DFT results

single iron adatom at a close-packed step of Ir(100) by r²SCAN+rVV10 → energy change for attachment to the step from the lower terrace, relative to the terrace site -0.223 eV
isolated Ti adatom at the A-type step (square microfacet) of Cu(111) by DFT (PBEsol) (remark: the adatom is metastable, as it's lower once it enters or rearranges the surface) → energy change for attachment to the step from the lower terrace, relative to the terrace site -0.949 eV